Simulation summary

We ran DFT-PBE on HfTi2Nb3N6 [Pmm2] and found that its density of states within about 0.4 eV of the Fermi energy is 0.410 states/eV per atom. We ran DFT-r2SCAN on lead replacing arsenic (Pb_As) (next to 3 Fe and 1 Zn) in Na4Fe3ZnAs4 [Pmm2] (25% Pb substitution) and found that its density of states within about 0.4 eV of the Fermi energy is 0.392 states/eV per atom, its spin polarisation in the vicinity of the Fermi level is -24.06 %, its total magnetic moment per cell is 9.715 Bohr magnetons and its largest on-site spin moment is 3.129 Bohr magnetons. When WSiC2 [P3m1] is calculated with vdW-DF-cx, the density of states within about 0.4 eV of the Fermi energy is 0.340 states/eV per atom. When SrAl3Ga [I-4m2] is calculated with rev-vdW-DF2, the density of states within about 0.4 eV of the Fermi energy is 0.249 states/eV per atom. When a neutral vacancy on the iridium sublattice (V_Ir) in IrPtPd2Si4 [Pm] (simulation box of 32 atoms) is calculated with r2SCAN+rVV10, the density of states within about 0.4 eV of the Fermi energy is 0.208 states/eV per atom. We ran DFT (LDA) on bromine replacing tellurium (Br_Te) in Cd3Se2Te [P-3m1] (sublattice concentration 1/4) and found that its density of states within about 0.4 eV of the Fermi energy is 0.166 states/eV per atom. We ran DFT-r2SCAN on a neutral vacancy on the gold sublattice (V_Au) in BaAu2 [P6/mmm] (simulation box of 36 atoms) and found that its density of states within about 0.4 eV of the Fermi energy is 0.310 states/eV per atom. We ran DFT (LDA) on a neutral vacancy on the aluminum sublattice (V_Al) (site 4 of 8) in Ti3MoAl8 [Imm2] (simulation box of 24 atoms) and found that its density of states within about 0.4 eV of the Fermi energy is 0.589 states/eV per atom. We ran DFT-r2SCAN on neutral boron at an interstitial site (B_i) in In [R-3m] (simulation box of 27 atoms) and found that its density of states within about 0.4 eV of the Fermi energy is 0.405 states/eV per atom. When TiTaNbC3 [I4mm] is calculated with DFT-PBE, the density of states within about 0.4 eV of the Fermi energy is 0.332 states/eV per atom. When gold replacing silver (Au_Ag) (site 2 of 5) in Ag5CuSn2 [Pm] (+0.8% biaxial strain in the (001) plane (indexed on the ordered cell), 10% Au doping) is calculated with WC, the density of states within about 0.4 eV of the Fermi energy is 0.259 states/eV per atom. We ran DFT-PBEsol on CoCuO4 [Cmmm] and found that its density of states within about 0.4 eV of the Fermi energy is 0.749 states/eV per atom, its spin polarisation in the vicinity of the Fermi level is -16.28 % and its largest on-site spin moment is 0.908 Bohr magnetons.